Computed values

* InNa3Cs2O4 [P2_1/c, monoclinic]: HSE06 computed lowest direct bandgap 3.67 eV
* (110)-oriented Al3Zn surface [Pm-3m, cubic]: r2SCAN surface energy per unit area 0.96 J/m²
* AlInMgS4 [I-4, tetragonal], bands: hse06, direction: fastest, kelvin: 300, field: 100, length: 50: ensemble Monte Carlo (on r2SCAN's valleys corrected by HSE06) electron v_d,max 1.59 10⁷ cm/s, field required for 90% of maximum electron velocity 110 kV/cm, electric field at peak electron drift velocity 150 kV/cm, (v_peak − v_d(2E_peak))/v_peak for electrons 23 %, electron v_d (100 kV/cm) 1.39 10⁷ cm/s, mean electron energy ⟨E⟩ (F = 100 kV/cm) 0.103 eV
* Ca10Sr5Li2Si4S18 [R-3m, rhombohedral]: r2SCAN+rVV10 rigidity modulus 37 GPa, Young modulus 92 GPa
* Nb2ZrScN4 [R-3m, rhombohedral]: PBEsol total magnetic moment per atom 0.00 μB per atom
* CuSe2 [Pa-3, cubic]: r2SCAN E_f -0.13 eV per atom [measured: CuSe2 (phase not stated): formation enthalpy -41.2 kJ/mol (298 K)]
* La2Si7C5N4F2 [Cmc2_1, orthorhombic]: r2SCAN E_f -1.30 eV per atom
* Sn29Zn5Ba4K2 [R3m, rhombohedral]: r2SCAN+rVV10 theoretical density 5.62 g/cm3, energy relative to the most stable decomposition products 21 meV per atom, cohesive energy 3.27 eV per atom